DFT results

At the DFT-LDA level, Ni3Sn-type InSc₃ (remark: doubtful) shows a density of electronic states g(E) within roughly 0.4 eV on either side of the Fermi level of 1.425 states/eV per atom.

According to GGA-PBE, vanadium at a substitutional site in face-centered cubic cobalt (1 in 27) (remark: doubtful) has a density of electronic states g(E) within roughly 0.4 eV on either side of the Fermi level of 1.135 states/eV per atom, a near-E_F spin polarization of -66.75 %, a total spin moment per cell of 40.85 Bohr magnetons and a maximum local spin moment of 1.782 Bohr magnetons.

According to r²SCAN, a neutral C interstitial in Ti5NbN6 (C2/m) (36-atom cell) has a density of electronic states g(E) within roughly 0.4 eV on either side of the Fermi level of 0.383 states/eV per atom.

According to r²SCAN, the neutral v(Te) defect (site 8 of 8) in Mo₂TiWTe₈ (P3m1) (36-atom cell) has a density of electronic states g(E) within roughly 0.4 eV on either side of the Fermi level of 0.333 states/eV per atom.

At the GGA-PBE level, the Pb(Ge) defect in PdIrGe (P4/nmm) (1 in 8) shows a density of electronic states g(E) within roughly 0.4 eV on either side of the Fermi level of 0.702 states/eV per atom.

According to GGA-PBEsol, the Re(Mo) defect in rhombohedral molybdenum diboride (12.5% Re) has a density of electronic states g(E) within roughly 0.4 eV on either side of the Fermi level of 0.271 states/eV per atom.

At the LAK level, the N(C) defect (site 5 of 5) in MoSi₄C₅ (P3m1) (5% N) shows a density of electronic states g(E) within roughly 0.4 eV on either side of the Fermi level of 0.230 states/eV per atom.

At the GGA-PBE level, tungsten shows a density of electronic states g(E) within roughly 0.4 eV on either side of the Fermi level of 0.467 states/eV per atom.

According to r2SCAN+D3(BJ), Ta3MoSe8 (Cm) has a density of electronic states g(E) within roughly 0.4 eV on either side of the Fermi level of 0.532 states/eV per atom.

At the GGA-PBEsol level, the Ru(Co) defect (site 6 of 10) in Co₅Fe (Cm) (10% Ru) shows a density of electronic states g(E) within roughly 0.4 eV on either side of the Fermi level of 1.337 states/eV per atom, a near-E_F spin polarization of -9.21 %, a total spin moment per cell of 17.19 Bohr magnetons and a maximum local spin moment of 2.301 Bohr magnetons.

At the DFT-LDA level, W2MoN3 (P-6m2) shows a density of electronic states g(E) within roughly 0.4 eV on either side of the Fermi level of 0.510 states/eV per atom.

According to GGA-PBEsol, the neutral v(Rh) defect in antifluorite dirhodium phosphide (24-atom cell) has a density of electronic states g(E) within roughly 0.4 eV on either side of the Fermi level of 0.356 states/eV per atom.

According to r2SCAN+rVV10, the Li(Cd) defect in CdB₄Sn (Pmmm) (1 in 4) has a density of electronic states g(E) within roughly 0.4 eV on either side of the Fermi level of 0.248 states/eV per atom.

At the DFT-LDA level, the C(Ge) defect (next to 1 Si and 3 Sn) in SnSiGe₂ (R3m) (6.25% C) shows a density of electronic states g(E) within roughly 0.4 eV on either side of the Fermi level of 0.077 states/eV per atom.

At the GGA-PBEsol level, the Se(S) defect in zirconium carbosulfide MAX phase (1 in 8) shows a density of electronic states g(E) within roughly 0.4 eV on either side of the Fermi level of 0.219 states/eV per atom.

At the r²SCAN level, the Nb(Hf) defect in FeB-type hafnium monosilicide (1 in 16) shows a density of electronic states g(E) within roughly 0.4 eV on either side of the Fermi level of 0.267 states/eV per atom.

According to GGA-PBE, Ba2Pd4PNSb2 (P4mm) (remark: doubtful) has a density of electronic states g(E) within roughly 0.4 eV on either side of the Fermi level of 0.431 states/eV per atom.

At the vdW-DF-cx level, the neutral v(S) defect (next to 3 Nb) in WNbS₂Se₂ (P3m1) (24-atom cell) shows a density of electronic states g(E) within roughly 0.4 eV on either side of the Fermi level of 0.302 states/eV per atom.

According to r2SCAN+D3(BJ), HfPtSe2Te2 (P3m1) has a density of electronic states g(E) within roughly 0.4 eV on either side of the Fermi level of 0.142 states/eV per atom.

At the GGA-PBEsol level, the Hf(Zr) defect (site 4 of 4) in Zr₂As₃P (Pm) (12.5% Hf) shows a density of electronic states g(E) within roughly 0.4 eV on either side of the Fermi level of 0.180 states/eV per atom.

According to SCAN, the As(Si) defect (next to 3 C) in Si₃C (R3m) (1 in 21) has a density of electronic states g(E) within roughly 0.4 eV on either side of the Fermi level of 0.136 states/eV per atom.

At the r2SCAN+D3(BJ)-ATM level, the neutral v(Te) defect in NbTaS₂Te₂ (P6̄m2) (24-atom cell) (remark: doubtful) shows a density of electronic states g(E) within roughly 0.4 eV on either side of the Fermi level of 0.623 states/eV per atom.

At the GGA-PBE level, the In(Si) defect (10-fold site) in NiCoSi₄ (R3̄m) (1 in 16) shows a density of electronic states g(E) within roughly 0.4 eV on either side of the Fermi level of 0.225 states/eV per atom.

According to LAK, Ru₂TaHfO₈ (C2/m) has a density of electronic states g(E) within roughly 0.4 eV on either side of the Fermi level of 0.291 states/eV per atom, a near-E_F spin polarization of -93.00 % and a maximum local spin moment of 1.199 Bohr magnetons.